Calculated properties

formula; space group; system; functional; remark; result
beta-gallium oxide; -; Fe substitutional on Ga complexed with a S substitutional on O, lowest-energy configuration for each charge state; HSE06; "the supercell may bias an open shell's anisotropy; not checked against measurements"; "variation in defect formation energy with Fermi level at the top of the valence band, charge state -1, isotropic volume change of -1.5% 263 meV; variation in defect formation energy with Fermi level at the top of the valence band, charge state -1, isotropic volume change of +1.5% -257 meV; change in defect formation energy at -2% biaxial strain in the (001) plane for charge state -1, with the Fermi level at the VBM 348 meV; change in defect formation energy at +2% biaxial strain in the (001) plane for charge state -1, with the Fermi level at the VBM -462 meV; change in defect formation energy at -1% strain under uniaxial stress along [100], charge state -1, Fermi level at the VBM 14 meV; change in defect formation energy at +1% strain under uniaxial stress along [100], charge state -1, Fermi level at the VBM -17 meV"
monoclinic hafnium oxide; P21/c, #14; N substitutional on O complexed with a Nb substitutional on Hf, lowest-energy configuration for each charge state; HSE06; "the pair may not be bound; the supercell may bias an open shell's anisotropy; not checked against measurements"; "variation in defect formation energy with Fermi level at the top of the valence band, charge state -2, isotropic volume change of -1.5% 124 meV; variation in defect formation energy with Fermi level at the top of the valence band, charge state -2, isotropic volume change of +1.5% -81 meV; change in defect formation energy at -2% biaxial strain in the (001) plane for charge state -2, with the Fermi level at the VBM 282 meV; change in defect formation energy at +2% biaxial strain in the (001) plane for charge state -2, with the Fermi level at the VBM -214 meV; change in defect formation energy at -1% strain under uniaxial stress along [100], charge state -2, Fermi level at the VBM 113 meV; change in defect formation energy at +1% strain under uniaxial stress along [100], charge state -2, Fermi level at the VBM -108 meV"
cubic yttrium oxide; -; Ge substitutional on Y complexed with a N substitutional on O, lowest-energy configuration for each charge state; HSE06; "the supercell may bias an open shell's anisotropy; not checked against measurements"; "variation in defect formation energy with Fermi level at the top of the valence band, charge state +1, isotropic volume change of -1.5% -118 meV; variation in defect formation energy with Fermi level at the top of the valence band, charge state +1, isotropic volume change of +1.5% 104 meV; formation energy relative to the unstrained crystal at -2% biaxial strain in the (001) plane, most stable orientation, defect charge +1, Fermi energy at the valence band edge -237 meV; formation energy relative to the unstrained crystal at +2% biaxial strain in the (001) plane, most stable orientation, defect charge +1, Fermi energy at the valence band edge 129 meV; strain-induced shift in formation energy for the lowest-energy defect orientation, uniaxial stress along [110], -1% strain, q = +1, E_F = E_VBM -63 meV; strain-induced shift in formation energy for the lowest-energy defect orientation, uniaxial stress along [110], +1% strain, q = +1, E_F = E_VBM 6 meV"
4H-silicon carbide; -; Ti substitutional on Si complexed with an O interstitial, lowest-energy configuration for each charge state; HSE06; not checked against measurements; "variation in defect formation energy with Fermi level at the top of the valence band, charge state +1, isotropic volume change of -1.5% 311 meV; variation in defect formation energy with Fermi level at the top of the valence band, charge state +1, isotropic volume change of +1.5% -302 meV; change in defect formation energy at +2% biaxial strain in the (001) plane for charge state +1, with the Fermi level at the VBM -953 meV; strain-induced shift in formation energy for the lowest-energy defect orientation, uniaxial stress along [100], -1% strain, q = +1, E_F = E_VBM 168 meV; strain-induced shift in formation energy for the lowest-energy defect orientation, uniaxial stress along [100], +1% strain, q = +1, E_F = E_VBM -227 meV"
β-silicon nitride; -; Hf substitutional on Si complexed with a Hf substitutional on Si, lowest-energy configuration for each charge state; HSE06; "the supercell may bias an open shell's anisotropy; not checked against measurements"; "variation in defect formation energy with Fermi level at the top of the valence band, charge state -1, isotropic volume change of -1.5% 611 meV; variation in defect formation energy with Fermi level at the top of the valence band, charge state -1, isotropic volume change of +1.5% -603 meV; change in defect formation energy at -2% biaxial strain in the (001) plane for charge state -1, with the Fermi level at the VBM 890 meV; change in defect formation energy at +2% biaxial strain in the (001) plane for charge state -1, with the Fermi level at the VBM -969 meV; strain-induced shift in formation energy for the lowest-energy defect orientation, uniaxial stress along [100], -1% strain, q = -1, E_F = E_VBM 48 meV; strain-induced shift in formation energy for the lowest-energy defect orientation, uniaxial stress along [100], +1% strain, q = -1, E_F = E_VBM -183 meV"
diamond-cubic Ge; Fd-3m; Pt on Ge's site, in its lowest form at each charge; HSE06; -; "variation in defect formation energy with Fermi level at the top of the valence band, charge state +1, isotropic volume change of -1.5% -6 meV; variation in defect formation energy with Fermi level at the top of the valence band, charge state +1, isotropic volume change of +1.5% 6 meV; strain-induced shift in formation energy for the lowest-energy defect orientation, uniaxial stress along [110], +1% strain, q = +1, E_F = E_VBM -14 meV"
cubic Sc2O3; Ia-3; F on O's site next to N on O's site, in its lowest form at each charge; HSE06; "the supercell may bias an open shell's anisotropy; not checked against measurements"; "variation in defect formation energy with Fermi level at the top of the valence band, charge state -1, isotropic volume change of -1.5% 116 meV; variation in defect formation energy with Fermi level at the top of the valence band, charge state -1, isotropic volume change of +1.5% -118 meV; formation energy relative to the unstrained crystal at -2% biaxial strain in the (001) plane, most stable orientation, defect charge -1, Fermi energy at the valence band edge 82 meV; formation energy relative to the unstrained crystal at +2% biaxial strain in the (001) plane, most stable orientation, defect charge -1, Fermi energy at the valence band edge -295 meV; strain-induced shift in formation energy for the lowest-energy defect orientation, uniaxial stress along [110], -1% strain, q = -1, E_F = E_VBM -7 meV; strain-induced shift in formation energy for the lowest-energy defect orientation, uniaxial stress along [110], +1% strain, q = -1, E_F = E_VBM -68 meV"
zinc-blende GaP; F-43m; Zn on Ga's site next to a vacancy of P, in its lowest form at each charge; HSE06; not checked against measurements; "variation in defect formation energy with Fermi level at the top of the valence band, charge state -1, isotropic volume change of -1.5% -111 meV; variation in defect formation energy with Fermi level at the top of the valence band, charge state -1, isotropic volume change of +1.5% 90 meV; formation energy relative to the unstrained crystal at -2% biaxial strain in the (001) plane, most stable orientation, defect charge -1, Fermi energy at the valence band edge -448 meV; formation energy relative to the unstrained crystal at +2% biaxial strain in the (001) plane, most stable orientation, defect charge -1, Fermi energy at the valence band edge -104 meV; strain-induced shift in formation energy for the lowest-energy defect orientation, uniaxial stress along [110], -1% strain, q = -1, E_F = E_VBM -194 meV; strain-induced shift in formation energy for the lowest-energy defect orientation, uniaxial stress along [110], +1% strain, q = -1, E_F = E_VBM -36 meV"
bixbyite indium oxide; Ia-3, #206; Mo substitutional on In complexed with a Zn substitutional on In, lowest-energy configuration for each charge state; HSE06; not checked against measurements; "variation in defect formation energy with Fermi level at the top of the valence band, charge state +2, isotropic volume change of -1.5% -70 meV; variation in defect formation energy with Fermi level at the top of the valence band, charge state +2, isotropic volume change of +1.5% 55 meV; formation energy relative to the unstrained crystal at -2% biaxial strain in the (001) plane, most stable orientation, defect charge +2, Fermi energy at the valence band edge -93 meV; formation energy relative to the unstrained crystal at +2% biaxial strain in the (001) plane, most stable orientation, defect charge +2, Fermi energy at the valence band edge 44 meV; strain-induced shift in formation energy for the lowest-energy defect orientation, uniaxial stress along [110], -1% strain, q = +2, E_F = E_VBM -26 meV; strain-induced shift in formation energy for the lowest-energy defect orientation, uniaxial stress along [110], +1% strain, q = +2, E_F = E_VBM -17 meV"
rutile SnO2; P42/mnm; Ga on Sn's site next to In on Sn's site, in its lowest form at each charge; HSE06; "the supercell may bias an open shell's anisotropy; not checked against measurements"; "variation in defect formation energy with Fermi level at the top of the valence band, charge state -1, isotropic volume change of -1.5% 24 meV; variation in defect formation energy with Fermi level at the top of the valence band, charge state -1, isotropic volume change of +1.5% -29 meV; change in defect formation energy at -2% biaxial strain in the (001) plane for charge state -1, with the Fermi level at the VBM 74 meV; change in defect formation energy at +2% biaxial strain in the (001) plane for charge state -1, with the Fermi level at the VBM -97 meV; change in defect formation energy at -1% strain under uniaxial stress along [100], charge state -1, Fermi level at the VBM 10 meV; change in defect formation energy at +1% strain under uniaxial stress along [100], charge state -1, Fermi level at the VBM -8 meV"
wurtzite GaN; P63mc; Cd on Ga's site next to Ge on Ga's site, in its lowest form at each charge; HSE06; not checked against measurements; "ΔE^f (q = 0, hydrostatic, ΔV/V_0 = -1.5%) 133 meV; ΔE^f (q = 0, hydrostatic, ΔV/V_0 = +1.5%) -129 meV; formation energy at -2% (001) biaxial strain relative to the unstrained crystal, q = 0 277 meV; formation energy at +2% (001) biaxial strain relative to the unstrained crystal, q = 0 -282 meV; formation energy at -1% strain under [100] uniaxial stress relative to the unstrained crystal, charge state 0, energetically most favourable orientation 41 meV; formation energy at +1% strain under [100] uniaxial stress relative to the unstrained crystal, charge state 0, energetically most favourable orientation -57 meV"
AlN (aluminum nitride); -; C substitutional on N complexed with a Ca substitutional on Al, lowest-energy configuration for each charge state; HSE06; "the pair may not be bound; not checked against measurements"; "variation in defect formation energy with Fermi level at the top of the valence band, charge state -2, isotropic volume change of -1.5% 338 meV; variation in defect formation energy with Fermi level at the top of the valence band, charge state -2, isotropic volume change of +1.5% -338 meV; change in defect formation energy at -2% biaxial strain in the (001) plane for charge state -2, with the Fermi level at the VBM 1295 meV; change in defect formation energy at +2% biaxial strain in the (001) plane for charge state -2, with the Fermi level at the VBM -1342 meV; strain-induced shift in formation energy for the lowest-energy defect orientation, uniaxial stress along [100], -1% strain, q = -2, E_F = E_VBM 238 meV; strain-induced shift in formation energy for the lowest-energy defect orientation, uniaxial stress along [100], +1% strain, q = -2, E_F = E_VBM -246 meV"
alpha-alumina; -; Y substitutional on Al complexed with the O self-interstitial, lowest-energy configuration for each charge state; HSE06; not checked against measurements; "ΔE^f (q = 0, hydrostatic, ΔV/V_0 = -1.5%) 560 meV; ΔE^f (q = 0, hydrostatic, ΔV/V_0 = +1.5%) -547 meV; formation energy at -2% (001) biaxial strain relative to the unstrained crystal, q = 0 1416 meV; formation energy at +2% (001) biaxial strain relative to the unstrained crystal, q = 0 -1334 meV; formation energy at -1% strain under [100] uniaxial stress relative to the unstrained crystal, charge state 0, energetically most favourable orientation 148 meV; formation energy at +1% strain under [100] uniaxial stress relative to the unstrained crystal, charge state 0, energetically most favourable orientation -363 meV"
AlAs (aluminum arsenide); -; vanadium substitutional on Al, lowest-energy configuration for each charge state; HSE06; not checked against measurements; "variation in defect formation energy with Fermi level at the top of the valence band, charge state -1, isotropic volume change of -1.5% 42 meV; variation in defect formation energy with Fermi level at the top of the valence band, charge state -1, isotropic volume change of +1.5% -44 meV; formation energy relative to the unstrained crystal at -2% biaxial strain in the (001) plane, most stable orientation, defect charge -1, Fermi energy at the valence band edge -48 meV; formation energy relative to the unstrained crystal at +2% biaxial strain in the (001) plane, most stable orientation, defect charge -1, Fermi energy at the valence band edge -232 meV; strain-induced shift in formation energy for the lowest-energy defect orientation, uniaxial stress along [110], -1% strain, q = -1, E_F = E_VBM -59 meV; strain-induced shift in formation energy for the lowest-energy defect orientation, uniaxial stress along [110], +1% strain, q = -1, E_F = E_VBM -68 meV"
alpha-quartz SiO2; P3221; C on O's site next to interstitial Na, in its lowest form at each charge; HSE06; "the supercell may bias an open shell's anisotropy; not checked against measurements"; "ΔE^f (q = 0, hydrostatic, ΔV/V_0 = -1.5%) 74 meV; ΔE^f (q = 0, hydrostatic, ΔV/V_0 = +1.5%) -67 meV; formation energy at -2% (001) biaxial strain relative to the unstrained crystal, q = 0 192 meV; formation energy at -1% strain under [100] uniaxial stress relative to the unstrained crystal, charge state 0, energetically most favourable orientation 27 meV; formation energy at +1% strain under [100] uniaxial stress relative to the unstrained crystal, charge state 0, energetically most favourable orientation -59 meV"
c-boron nitride; -; Si substitutional on B complexed with the N vacancy, lowest-energy configuration for each charge state; HSE06; not checked against measurements; "variation in defect formation energy with Fermi level at the top of the valence band, charge state +2, isotropic volume change of -1.5% 190 meV; variation in defect formation energy with Fermi level at the top of the valence band, charge state +2, isotropic volume change of +1.5% -193 meV; formation energy relative to the unstrained crystal at -2% biaxial strain in the (001) plane, most stable orientation, defect charge +2, Fermi energy at the valence band edge 566 meV; formation energy relative to the unstrained crystal at +2% biaxial strain in the (001) plane, most stable orientation, defect charge +2, Fermi energy at the valence band edge -72 meV; strain-induced shift in formation energy for the lowest-energy defect orientation, uniaxial stress along [110], -1% strain, q = +2, E_F = E_VBM 150 meV; strain-induced shift in formation energy for the lowest-energy defect orientation, uniaxial stress along [110], +1% strain, q = +2, E_F = E_VBM -61 meV"
rhombohedral LaAlO3; R-3c; Ca on La's site next to N on O's site, in its lowest form at each charge; HSE06; "rough, as the host's stress is far from linear; the supercell may bias an open shell's anisotropy; depends on the cell's size; not checked against measurements"; "variation in defect formation energy with Fermi level at the top of the valence band, charge state +3, isotropic volume change of -1.5% 176 meV; variation in defect formation energy with Fermi level at the top of the valence band, charge state +3, isotropic volume change of +1.5% -186 meV; change in defect formation energy at +2% biaxial strain in the (001) plane for charge state +3, with the Fermi level at the VBM 143 meV"
monoclinic zirconia; P21/c, #14; vanadium substitutional on Zr, lowest-energy configuration for each charge state; HSE06; not checked against measurements; "variation in defect formation energy with Fermi level at the top of the valence band, charge state +1, isotropic volume change of -1.5% -66 meV; variation in defect formation energy with Fermi level at the top of the valence band, charge state +1, isotropic volume change of +1.5% 35 meV; change in defect formation energy at -2% biaxial strain in the (001) plane for charge state +1, with the Fermi level at the VBM -539 meV; change in defect formation energy at +2% biaxial strain in the (001) plane for charge state +1, with the Fermi level at the VBM 291 meV; change in defect formation energy at -1% strain under uniaxial stress along [100], charge state +1, Fermi level at the VBM -67 meV; change in defect formation energy at +1% strain under uniaxial stress along [100], charge state +1, Fermi level at the VBM 63 meV"
Si (silicon); -; Zn at a substitutional site complexed with a Cr interstitial, lowest-energy configuration for each charge state; HSE06; -; "variation in defect formation energy with Fermi level at the top of the valence band, charge state -1, isotropic volume change of -1.5% 90 meV; variation in defect formation energy with Fermi level at the top of the valence band, charge state -1, isotropic volume change of +1.5% -90 meV; formation energy relative to the unstrained crystal at -2% biaxial strain in the (001) plane, most stable orientation, defect charge -1, Fermi energy at the valence band edge 42 meV; formation energy relative to the unstrained crystal at +2% biaxial strain in the (001) plane, most stable orientation, defect charge -1, Fermi energy at the valence band edge -330 meV; strain-induced shift in formation energy for the lowest-energy defect orientation, uniaxial stress along [110], -1% strain, q = -1, E_F = E_VBM -47 meV; strain-induced shift in formation energy for the lowest-energy defect orientation, uniaxial stress along [110], +1% strain, q = -1, E_F = E_VBM -82 meV"
zinc-blende InP; F-43m; Ir on In's site, in its lowest form at each charge; HSE06; the spin is unsure; "ΔE^f (q = 0, hydrostatic, ΔV/V_0 = -1.5%) -108 meV; ΔE^f (q = 0, hydrostatic, ΔV/V_0 = +1.5%) 104 meV; ΔE_f at -2% biaxial strain in the (001) plane, lowest-energy defect orientation, q = 0 -209 meV; ΔE_f at +2% biaxial strain in the (001) plane, lowest-energy defect orientation, q = 0 -2 meV; formation energy at -1% strain under [110] uniaxial stress relative to the unstrained crystal, charge state 0, energetically most favourable orientation -61 meV; formation energy at +1% strain under [110] uniaxial stress relative to the unstrained crystal, charge state 0, energetically most favourable orientation -1 meV"
GaAs (gallium arsenide); -; Ir substitutional on Ga, lowest-energy configuration for each charge state; HSE06; the spin is unsure; "variation in defect formation energy with Fermi level at the top of the valence band, charge state -1, isotropic volume change of -1.5% -7 meV; variation in defect formation energy with Fermi level at the top of the valence band, charge state -1, isotropic volume change of +1.5% 7 meV; formation energy relative to the unstrained crystal at -2% biaxial strain in the (001) plane, most stable orientation, defect charge -1, Fermi energy at the valence band edge -100 meV; formation energy relative to the unstrained crystal at +2% biaxial strain in the (001) plane, most stable orientation, defect charge -1, Fermi energy at the valence band edge -133 meV; strain-induced shift in formation energy for the lowest-energy defect orientation, uniaxial stress along [110], -1% strain, q = -1, E_F = E_VBM -63 meV; strain-induced shift in formation energy for the lowest-energy defect orientation, uniaxial stress along [110], +1% strain, q = -1, E_F = E_VBM -32 meV"
zinc-blende ZnSe; F-43m; vacancy of Zn next to interstitial H, in its lowest form at each charge; HSE06; not checked against measurements; "variation in defect formation energy with Fermi level at the top of the valence band, charge state -1, isotropic volume change of -1.5% -40 meV; variation in defect formation energy with Fermi level at the top of the valence band, charge state -1, isotropic volume change of +1.5% 27 meV; formation energy relative to the unstrained crystal at -2% biaxial strain in the (001) plane, most stable orientation, defect charge -1, Fermi energy at the valence band edge -119 meV; formation energy relative to the unstrained crystal at +2% biaxial strain in the (001) plane, most stable orientation, defect charge -1, Fermi energy at the valence band edge -80 meV; strain-induced shift in formation energy for the lowest-energy defect orientation, uniaxial stress along [110], -1% strain, q = -1, E_F = E_VBM -63 meV; strain-induced shift in formation energy for the lowest-energy defect orientation, uniaxial stress along [110], +1% strain, q = -1, E_F = E_VBM -24 meV"